Computed values

## trigonal HgMg7S6Te2 (space group #156)
DFT (PBEsol) results
reciprocal of the direction-averaged inverse hole effective mass: 0.440 m₀

## Ga4InN5 (space group R-3m), +1% biaxial strain in the (0001) plane
DFT (PBEsol) results
reciprocal of the direction-averaged inverse hole effective mass: 0.641 m₀
strain energy Es: 3.185 meV atom⁻¹
mean biaxial stress (tension positive): 4.994 GPa

## orthorhombic Rb2PtS2 (space group #71), -3.6% uniaxial strain along [100]
DFT (PBEsol) results
reciprocal of the direction-averaged inverse hole effective mass: 1.383 m₀

## β-quartz SiO2, -0.5% uniaxial strain along [0001]
r2SCAN meta-GGA results
remark: doubtful
reciprocal of the direction-averaged inverse hole effective mass: 2.861 m₀

## hexagonal Sn6SiO8 (space group #186)
DFT (PBEsol) results
remark: doubtful
reciprocal of the direction-averaged inverse hole effective mass: 1.383 m₀

## Ba2ZrTiO6 (space group Amm2), +1% biaxial strain in the (001) plane
DFT (PBEsol) results
reciprocal of the direction-averaged inverse hole effective mass: 1.242 m₀
strain energy Es: 2.468 meV atom⁻¹
mean biaxial stress (tension positive): 3.020 GPa

## trigonal Mo2SeTe3 (space group #156), +1.2% biaxial strain in the (0001) plane
rev-vdW-DF2 results
reciprocal of the direction-averaged inverse hole effective mass: 1.406 m₀
strain energy Es: 3.274 meV atom⁻¹
mean biaxial stress (tension positive): 1.879 GPa

## Hf2ZrSiO8 (space group C222), on the lattice of Hf2ZrTiO8
r2SCAN meta-GGA results
remark: doubtful
reciprocal of the direction-averaged inverse hole effective mass: 3.741 m₀

## AuScO2 (space group P63/mmc), -1.5% biaxial strain in the (0001) plane
revPBE results
reciprocal of the direction-averaged inverse hole effective mass: 0.752 m₀
strain energy Es: 4.234 meV atom⁻¹
mean biaxial stress (tension positive): -3.187 GPa

## Pb6SSe2Te3 (space group C2/m)
DFT-LDA results
remark: doubtful
reciprocal of the direction-averaged inverse hole effective mass: 0.124 m₀

## hexagonal InTeCl (space group #186)
PW91 results
reciprocal of the direction-averaged inverse hole effective mass: 0.370 m₀

## SiGe (space group Pmna), -1% biaxial strain in the (001) plane
DFT (PBEsol) results
remark: doubtful: the gap is so narrow that the bands may be inverted
reciprocal of the direction-averaged inverse hole effective mass: 0.146 m₀

## orthorhombic Mo3WS8 (space group #25), +1.6% biaxial strain in the (010) plane
GFN1-xTB (tight binding) results
remark: doubtful: it relaxed to a cell whose proportions differ from the given one's by over 8%
reciprocal of the direction-averaged inverse hole effective mass: 0.881 m₀
strain energy Es: 5.471 meV atom⁻¹
mean biaxial stress (tension positive): 3.045 GPa

## monoclinic InGa4AlP6 (space group #8)
DFT (PBE) results
reciprocal of the direction-averaged inverse hole effective mass: 0.261 m₀

## InGa3O6 (space group Cm), at 12 GPa
PBE+D3(BJ) results
remark: doubtful
reciprocal of the direction-averaged inverse hole effective mass: 0.926 m₀

## monoclinic Mg2Zn3O5 (space group #8), +1.5% shear strain between [010] and [001]
DFT (PBEsol) results
reciprocal of the direction-averaged inverse hole effective mass: 0.773 m₀
strain energy Es: 0.300 meV atom⁻¹
shear stress component: 0.542 GPa

## tetragonal Ga2Al2PAs3 (space group #115), -1% biaxial strain in the (001) plane
DFT-LDA results
reciprocal of the direction-averaged inverse hole effective mass: 0.179 m₀

## tetragonal MgZnSnSe4 (space group #82), +0.75% shear strain between [001] and [100]
DFT (PBEsol) results
reciprocal of the direction-averaged inverse hole effective mass: 0.379 m₀
strain energy Es: 0.116 meV atom⁻¹
shear stress component: 0.187 GPa

## trigonal GaBiO4 (space group #152), +3% biaxial strain in the (0001) plane
r2SCAN meta-GGA results
remark: doubtful
reciprocal of the direction-averaged inverse hole effective mass: 5.380 m₀

## Sb2S3 (space group R-3m), -0.5% biaxial strain in the (0001) plane
PBE+D3(BJ) results
remark: doubtful: the gap is so narrow that the bands may be inverted
reciprocal of the direction-averaged inverse hole effective mass: 0.264 m₀

## Ge4S2SeTe (space group Pm), -1% biaxial strain in the (001) plane
rSCAN results
reciprocal of the direction-averaged inverse hole effective mass: 0.428 m₀

## monoclinic ScGaO3 (space group #8), -2.4% biaxial strain in the (010) plane, other dimensions held
DFT (PBE) results
remark: doubtful
reciprocal of the direction-averaged inverse hole effective mass: 2.214 m₀

## monoclinic Hf3GeSi2N8 (space group #6)
GLLB-SC results
remark: doubtful
reciprocal of the direction-averaged inverse hole effective mass: 3.766 m₀

## Sn2ZrGeO8 (space group Pmm2)
mBJ results
reciprocal of the direction-averaged inverse hole effective mass: 2.087 m₀

## rhombohedral Hf3Si3N8 (space group #146), +0.75% uniaxial strain along [0001]
DFT (PBE) results
remark: doubtful
reciprocal of the direction-averaged inverse hole effective mass: 2.113 m₀

## defect chalcopyrite HgGa2Se4 (space group #82), +1.5% uniaxial strain along [001], other dimensions held
DFT (PBE) results
reciprocal of the direction-averaged inverse hole effective mass: 0.240 m₀

## PdTe2, 2D sheet
LDA+SOC results
remark: doubtful
reciprocal of the direction-averaged inverse hole effective mass: 1.042 m₀

## monoclinic NaHSO4 (space group #14)
SCAN results
remark: doubtful
reciprocal of the direction-averaged inverse hole effective mass: 8.263 m₀

## trigonal LaScAl2O6 (space group #164)
r2SCAN meta-GGA results
reciprocal of the direction-averaged inverse hole effective mass: 1.740 m₀

## monoclinic InGaO3
DFT-LDA results
remark: doubtful
reciprocal of the direction-averaged inverse hole effective mass: 5.069 m₀

## cubic CsSnCl3 (space group Pm-3m)
optB88-vdW results
reciprocal of the direction-averaged inverse hole effective mass: 0.107 m₀

## tetragonal Pb2HfTiO6 (space group #107), at 2.5 GPa
DFT (PBEsol) results
reciprocal of the direction-averaged inverse hole effective mass: 0.490 m₀